DFT results

[HSE06, on the structure from r2SCAN, of the electrons alone, at long wavelengths] BeMoN2 (R3m): n (HSE06) = 3.323, HSE06 birefringence = 1.172